First-principles data

When Be on Mg's site in rutile MgF2 (space group P42/mnm) is calculated with DD-RSH-CAM, the most positive stable charge is 1 e and the lowest stable net charge is 0.00 e. When Pb on Al's site in InAl3P4 (space group P-43m) (an ordered alloy) is calculated with HSE06 (remark: this method missed its lab check), the most positive stable charge is 1 e and the lowest stable net charge is -1 e.